With PET-OMat-S (machine-learned potential), we obtain for Li2MoF6 (space group P312, no. 149) (-1.5% biaxial strain in the (0001) plane, other dimensions held) a strain energy Es of 1.803 meV atom⁻¹ and an average in-plane stress (σxx + σyy)/2 (tensile > 0) of -1.688 GPa.
With HSE06, we obtain for Ba5As3 (space group P63/mcm) (+4.5% biaxial strain in the (0001) plane) a calculated band gap of 0.0 eV.
Calculations on wurtzite-derived Mg2PN3 (+0.75% uniaxial strain along [001]) with MACE-MPA-0 (machine-learned potential) yield a strain energy Es of 0.333 meV atom⁻¹ and a uniaxial stress (+ tensile, − compressive) of 1.303 GPa.
Calculations on C5FeO5 (space group C2/c, no. 15) (at 1.5 GPa) with HSE06+D3(BJ) yield a calculated minimum vertical band gap of 4.807 eV.
With LAK, we obtain for SnAu2GeP4 (space group I-42m, no. 121) (remark: doubtful: it includes the strain energy of another functional's geometry) a formation energy from the elements of 0.0 eV/atom.
Calculations on LiAlSe2 (space group I-42d, no. 122) with PET-MAD-S 1.6+D3(BJ) (machine-learned potential) yield a mean atomic volume of 23 Å3/atom.
With PBEsol+DMFT, we obtain for Pd2NiSi4 (space group C2/m, no. 12) (-1.6% uniaxial strain along [100]) a maximum long-time d-shell magnetic moment in the paramagnetic phase of 0.000 μB, a largest instantaneous d-electron local moment of 0.970 μB and an effective mass enhancement of 1.040.
With PBEsol, we obtain for Nd2MnReSn2 (space group P-4m2, no. 115) a mean atomic volume of 23 Å3/atom.